First-principles data

* amorphous Ta2O5 with a surface OH density of 4.7 nm⁻², etch step *Ta + *OH + HF(g) → *Ta-F + H2O(g) (HF turning OH into H2O), at a site with one Ta that starts bonded to O at 1.88, O at 1.93, O at 1.98, O at 2.01, O at 2.02 and O at 2.14 Å, 1.27 nm² cell: r2SCAN+rVV10 (remark: one patch of a glass that a learned potential made; the surface is metastable, as it has a lower form) newly formed Ta–F bond distance in the product state 1.93 Å